HSE06+D3 predicts that SbSeBr (space group P3m1) has a Voigt–Reuss–Hill shear modulus of 10.74 GPa, a VRH Young's modulus of 27.26 GPa, a C$_{11}$ of 60.76 GPa, a C$_{12}$ of 20.03 GPa, a C$_{13}$ of 7.48 GPa and a C$_{33}$ of 18.75 GPa.
DFT (LDA) predicts that Ge substituting for As (site 2 of 2) in In7P3As4 (space group R3) (1 in 8) (remark: doubtful: it includes the strain energy of another functional's geometry) has an energy of substitution of 1.22 eV.
DFT-HSE06 gives the point defect $\mathrm{Vac_{Cl}}^{×}$ in tetragonal At$_{2}$Cl$_{2}$Cs$_{2}$Pb (space group I4/mmm, No. 139) (supercell of 35 atoms) a theoretical largest gap near E$_{F}$ of 1.529 eV, a theoretical highest occupied to lowest unoccupied eigenvalue gap of 0.918 eV, a total spin magnetic moment of the cell of 1 Bohr magnetons and a largest on-site spin moment of 0.137 Bohr magnetons.
PET-OMat-S (machine-learned potential) predicts that the point defect $\mathrm{Vac_{Sb}}^{×}$ in monoclinic Cu$_{2}$Pd$_{5}$Sb (space group C2/m, No. 12) (supercell size: 32 atoms, reference: pure elements) has a ΔE$_{f}$ of 2.79 eV.
DFT-HSE06 gives rhombohedral BeK$_{4}$P$_{2}$ (space group R$\bar{3}$m, No. 166) an E$_{form}$ of -0.43 eV per atom.
DFT-PBEsol gives the point defect $\mathrm{W_{Mo}}$ in monoclinic Hg$_{2}$Mo$_{2}$O$_{7}$ (space group P2/c, No. 13) (1 out of 8) (remark: doubtful: the cell isn't fully relaxed) an energy of substitution of -0.78 eV.
DFT-r2SCAN predicts that a (110)-oriented surface of cubic GeIn$_{2}$ (space group Fm$\bar{3}$m, No. 225) (9.5-Å-thick slab) has a workfunction of 4.18 eV.
DFT-PBEsol gives a (101)-oriented surface of tetragonal Al$_{2}$Co$_{3}$Ti$_{5}$ (space group P4/mmm, No. 123) (11.3-Å-thick slab) a surface formation energy of 2.37 J/m2.
DFT (LDA) predicts that a sheet of ZrNb2Te6 (space group C2/m) (1 layer) has a workfunction of 4.91 eV.
DFT (LDA) gives the point defect $\mathrm{I_{Se}}$ in rhombohedral NaSSeY (space group R3m, No. 160) (1 out of 7) (remark: doubtful: it includes the strain energy of another functional's geometry) an energy of substitution of 0.89 eV.
DFT-PBEsol gives a (11$\bar{2}$0)-oriented surface of rhombohedral HNaS (space group R3m, No. 160) (15.5-Å-thick slab) a surface formation energy of 0.27 J/m2.
DFT-HSE06 predicts that the (110) surface of In2PAs (space group Pca21) (10.3 Å film) has an electron affinity of 4.31 eV.
DFT (LDA) gives a (010)-oriented surface of monoclinic Cd$_{2}$S$_{2}$TeZn (space group Cm, No. 8) (4.1-Å-thick slab) an electron affinity of 3.69 eV.
DFT (LDA) predicts that a (11$\bar{2}$0)-oriented surface of rhombohedral CNb$_{2}$Sb (space group R$\bar{3}$m, No. 166) (11.4-Å-thick slab) has a workfunction of 4.31 eV.
DFT-PBEsol gives a (100) film of BiAlO3 (about 8 Å thick (on the ordered crystal's own axes), with La for the outermost Bi) a mean nearest-neighbour distance of 1.974 Å, a separation of the outermost nuclei along the surface normal of 7.348 Å and a distance from a substituent to the closest unsubstituted atom of the slab of 2.347 Å.
DFT-r2SCAN predicts that Sc substituting for Hf in HfTe2 (space group P63mc) (1 in 8) has a density of states within about 0.4 eV of the Fermi energy of 0.192 states/eV per atom.
DFT-HSE06 predicts that tetragonal CaO$_{4}$Ru (space group I4$_{1}$/amd, No. 141) has a theoretical largest gap near E$_{F}$ of 2.443 eV, a theoretical highest occupied to lowest unoccupied eigenvalue gap of 2.443 eV and a largest on-site spin moment of 0.927 Bohr magnetons.
r²SCAN+SOC gives a (100)-oriented surface of orthorhombic IrPtSi$_{2}$Zr$_{2}$ (space group Pmn2$_{1}$, No. 31) (7.8-Å-thick slab) a workfunction of 4.43 eV.
r²SCAN+D3(BJ)-ATM predicts that a (110)-oriented surface of tetragonal Au$_{3}$TiZn$_{2}$ (space group P4/mmm, No. 123) (8.6-Å-thick slab) has a workfunction of 4.54 eV.
DFT-PBEsol gives tetragonal Ga$_{2}$PdSc$_{3}$ (space group P4/mmm, No. 123) an incompressibility of 96 GPa.
DFT-r2SCAN gives the point defect $\mathrm{Nb_{Ga}}^{×}$ in tetragonal Ga$_{2}$MoNb$_{2}$ (space group P4/mbm, No. 127) (supercell of 30 atoms) a density of states within about 0.4 eV of the Fermi energy of 0.478 states/eV per atom.
DFT-r2SCAN predicts that a (100) slab of BaPdRhSb$_{2}$ (film thickness ~9 Å, plane indexed on the ordered lattice, Co replacing the outermost Rh atoms) has a density of states within about 0.2 eV of the Fermi energy of 0.533 states/eV per atom, a spin polarization ratio near the Fermi energy of -6.07 % and a largest on-site spin moment of 1.558 Bohr magnetons.
DFT-PBEsol gives a (11$\bar{2}$0)-oriented surface of trigonal AsHgSb (space group P3m1, No. 156) (15.8-Å-thick slab) a surface formation energy of 0.44 J/m2.
r²SCAN+SOC gives a (110)-oriented surface of tetragonal Ti$_{2}$W (space group I4/mmm, No. 139) (6.8-Å-thick slab) a density of states within about 0.2 eV of the Fermi energy of 1.596 states/eV per atom.
DFT-HSE06 gives the (010) surface of BaIrP (space group Cmce) (7.7 Å film) (remark: doubtful) a theoretical smallest direct gap of 0.246 eV.
vdW-DF2 gives tetragonal ordered Mg$_{0.25}$Hg$_{0.75}$S (space group P$\bar{4}$m2, No. 115) a theoretical band gap E$_{g}$ of 0.00 eV.
r²SCAN+SOC gives the point defect $\mathrm{Si_{C}}$ in hexagonal C$_{2}$GeHf$_{4}$P (space group P$\bar{6}$m2, No. 187) (1 out of 8) a density of states within about 0.4 eV of the Fermi energy of 0.314 states/eV per atom.
r²SCAN+rVV10 gives a (101)-oriented surface of tetragonal NiPTa$_{4}$ (space group P4/mcc, No. 124) (3.8-Å-thick slab) a workfunction of 4.13 eV.
PET-OMat-S (machine-learned potential) gives Ge substituting for Si (5-fold site) in La2VIr4Si3 (space group P-4m2) (1 in 9) an energy of substitution of 0.65 eV.
DFT-HSE06 gives monoclinic CdO$_{6}$Sr$_{2}$Te (space group C2/m, No. 12) an E$_{form}$ of -1.98 eV per atom.
r²SCAN-L gives the point defect $\mathrm{Se_{P}}$ (next to 6 Ti) in trigonal As$_{2}$HfP$_{2}$Ti$_{3}$ (space group P3m1, No. 156) (1 out of 8) (remark: doubtful: it includes the strain energy of another functional's geometry) an energy of substitution of 0.48 eV.
DFT-HSE06 gives the (100) surface of Mn2Zn5 (space group C2/c) (11.7 Å film) (remark: not the ground state; doubtful: it includes the strain energy of another functional's geometry) a surface formation energy of 1.03 J/m2.